Computed values

- amorphous InGaZnO_x (In/Ga/Zn molar ratio 2/3/1), Ga atom (bonded to 4 O; 3.85 Å from the defect) at an O vacancy holding two H (charge 0; as two H on metals; the missing O was bonded to 1 In, 2 Ga and 1 Zn; nearest metals Ga at 2.0 Å, Ga at 2.2 Å, In at 2.3 Å, Zn at 2.8 Å and Ga at 3.4 Å): HSE06 on r2SCAN geometries (remark: such values missed their lab check; a learned potential made the glass) quadrupole interaction constant C_Q of the ⁷¹Ga nucleus -16.2 MHz
- amorphous oxide of Ga and Zn in the atomic ratio 2:1, Ga atom (bonded to 5 O; to 4 O without the defect; 2.43 Å from the defect) at interstitial H (charge -1; as a hydroxyl; nearest metals Ga at 2.4 Å, Zn at 2.7 Å, Ga at 2.8 Å, Ga at 3.0 Å and Ga at 3.0 Å): LAK on r2SCAN geometries (remark: such values missed their lab check; a learned potential made the glass; metals trap two of the electrons) quadrupole interaction constant C_Q of the ⁷¹Ga nucleus 15.4 MHz
- amorphous oxide of Ga and Zn in the atomic ratio 1:1, Ga atom (bonded to 5 O; 3.63 Å from the defect) at interstitial H (charge -1; as H on metal; nearest metals Zn at 1.6 Å, Zn at 2.0 Å, Zn at 3.2 Å, Ga at 3.2 Å and Zn at 3.5 Å): r2SCAN (remark: such values missed their lab check; a learned potential made the glass; usually not the lowest form at this charge; the sign means little, as η is near 1) quadrupole interaction constant C_Q of the ⁷¹Ga nucleus -16.4 MHz, asymmetry ηQ of the quadrupole coupling tensor 0.96
- amorphous InGaZnO_x (In/Ga/Zn molar ratio 3/1/1), Ga atom (bonded to 4 O; 3.88 Å from the defect) at interstitial H (charge -1; as a hydroxyl; nearest metals Zn at 2.5 Å, Ga at 2.7 Å, In at 2.7 Å, Zn at 2.7 Å and In at 2.9 Å): HSE06 on r2SCAN geometries (remark: such values missed their lab check; a learned potential made the glass; it may ionize in a larger cell; metals trap two of the electrons, and in HSE06 such forms are almost never as stable as charge +1) quadrupole interaction constant C_Q of the ⁷¹Ga nucleus -13.2 MHz
- Ga2O3 in the amorphous phase, Ga atom (bonded to 5 O; 2.39 Å from the defect) at an O vacancy holding two H (charge 0; as two H on metals; the missing O was bonded to 3 Ga; nearest metals Ga at 1.8 Å, Ga at 1.9 Å, Ga at 2.0 Å, Ga at 2.8 Å and Ga at 3.2 Å): r2SCAN (remark: such values missed their lab check; a learned potential made the glass) quadrupole interaction constant C_Q of the ⁷¹Ga nucleus -17.2 MHz, asymmetry ηQ of the quadrupole coupling tensor 0.35
- amorphous InGaZnO_x (In/Ga/Zn molar ratio 3/2/1), Ga atom (bonded to 4 O; 3.19 Å from the defect) at an O vacancy holding one H (charge -1; as H on metal; the missing O was bonded to 2 In, 1 Ga and 1 Zn; nearest metals Ga at 1.9 Å, Zn at 2.1 Å, In at 2.2 Å, In at 2.4 Å and In at 3.6 Å): HSE06 on r2SCAN geometries (remark: such values missed their lab check; a learned potential made the glass; it may ionize in a larger cell; metals trap two of the electrons, and in HSE06 such forms are almost never as stable as charge +1; the sign means little, as η is near 1) quadrupole interaction constant C_Q of the ⁷¹Ga nucleus 6.2 MHz
- amorphous oxide of Ga and Zn in the atomic ratio 5:1, Ga atom (neighbours O at 1.84, 1.84 and 1.88 Å; H at 1.55 Å; nearest metal Zn at 3.01 Å; 1.55 Å from the defect) at an O vacancy with one H 3.9 Å away (charge -1; as H on metal; the missing O was bonded to 2 Ga and 2 Zn; the metals nearest to the vacant site are Ga at 1.4 Å, Ga at 1.7 Å, Ga at 2.1 Å, Ga at 3.0 Å and Ga at 3.6 Å): HSE06 on r2SCAN geometries (remark: such values missed their lab check; a learned potential made the glass; metals trap two of the electrons; the sign means little, as η is near 1) quadrupole interaction constant C_Q of the ⁷¹Ga nucleus 21.0 MHz, asymmetry ηQ of the quadrupole coupling tensor 0.90
- amorphous oxide of In and Ga in the atomic ratio 1:2, Ga atom (bonded to 4 O; 3.28 Å from the defect) at an O vacancy with two H 3.5 and 4.1 Å away (charge 0; as two H on metals; the missing O was bonded to 1 In and 2 Ga; the metals nearest to the vacant site are Ga at 2.0 Å, In at 2.0 Å, Ga at 2.3 Å, In at 3.0 Å and In at 3.5 Å): HSE06 on r2SCAN geometries (remark: such values missed their lab check; a learned potential made the glass; the sign means little, as η is near 1) quadrupole interaction constant C_Q of the ⁷¹Ga nucleus 13.7 MHz
- amorphous InGaZnO_x (In/Ga/Zn molar ratio 1/2/1), Ga atom (bonded to 5 O; to 4 O without the defect; 3.60 Å from the defect) at an O vacancy holding two H (charge 0; as two H on metals; the missing O was bonded to 2 Ga and 1 Zn; nearest metals Ga at 1.7 Å, Zn at 2.6 Å, Ga at 2.6 Å, Ga at 3.1 Å and Ga at 3.1 Å): HSE06 on r2SCAN geometries (remark: such values missed their lab check; a learned potential made the glass; includes a lasting rearrangement of the glass; the sign means little, as η is near 1) quadrupole interaction constant C_Q of the ⁷¹Ga nucleus -11.7 MHz
- amorphous In-Ga-Zn oxide (In:Ga:Zn = 1:3:6), Ga atom (bonded to 4 O; 3.51 Å from the defect) at an O vacancy (charge +2; the missing O was bonded to 2 Ga and 1 Zn; nearest metals Ga at 1.6 Å, Ga at 2.0 Å, Zn at 2.4 Å, Ga at 3.3 Å and Zn at 3.3 Å): r2SCAN (remark: such values missed their lab check; a learned potential made the glass; includes a lasting rearrangement of the glass) quadrupole interaction constant C_Q of the ⁷¹Ga nucleus 15.5 MHz, asymmetry ηQ of the quadrupole coupling tensor 0.51
- amorphous Ga-Zn oxide (Ga:Zn = 1:2), Ga atom (bonded to 4 O; 3.14 Å from the defect) at an O vacancy (charge +2; the missing O was bonded to 4 Zn; nearest metals Zn at 2.2 Å, Zn at 2.6 Å, Zn at 2.8 Å, Ga at 3.1 Å and Zn at 3.3 Å): r2SCAN (remark: such values missed their lab check; a learned potential made the glass; includes a lasting rearrangement of the glass) quadrupole interaction constant C_Q of the ⁷¹Ga nucleus 18.0 MHz, asymmetry ηQ of the quadrupole coupling tensor 0.75
- amorphous InGaZnO_x (In/Ga/Zn molar ratio 1/4/1), Ga atom (bonded to 4 O at 1.82 to 1.88 Å) (the 2nd highest in coupling of 3 such), pristine structure from quench run 3: r2SCAN (remark: such values missed their lab check; a learned potential made the glass) quadrupole interaction constant C_Q of the ⁷¹Ga nucleus 19.9 MHz, asymmetry ηQ of the quadrupole coupling tensor 0.17
- amorphous In-Ga oxide (In:Ga = 1:1), Ga atom (bonded to 4 O; 3.67 Å from the defect) at an O vacancy holding one H (charge -1; as H on metal; the missing O was bonded to 2 In and 1 Ga; nearest metals Ga at 1.9 Å, In at 2.3 Å, In at 2.5 Å, In at 3.6 Å and Ga at 3.7 Å): HSE06 on r2SCAN geometries (remark: such values missed their lab check; a learned potential made the glass; it may ionize in a larger cell; metals trap two of the electrons, and in HSE06 such forms are almost never as stable as charge +1) quadrupole interaction constant C_Q of the ⁷¹Ga nucleus 18.7 MHz
- amorphous In-Ga oxide (In:Ga = 2:1), Ga atom (bonded to 4 O; 3.67 Å from the defect) at interstitial H (charge -1; as H on metal; nearest metals In at 1.7 Å, Ga at 2.6 Å, In at 2.8 Å, In at 3.0 Å and In at 3.4 Å): HSE06 on r2SCAN geometries (remark: such values missed their lab check; a learned potential made the glass; usually not the lowest form at this charge; includes a lasting rearrangement of the glass) quadrupole interaction constant C_Q of the ⁷¹Ga nucleus 26.4 MHz
- amorphous oxide of In and Ga in the atomic ratio 1:5, Ga atom (bonded to 4 O at 1.84 to 1.90 Å), pristine structure from quench run 6: HSE06 on r2SCAN geometries (remark: such values missed their lab check; a learned potential made the glass) quadrupole interaction constant C_Q of the ⁷¹Ga nucleus 17.5 MHz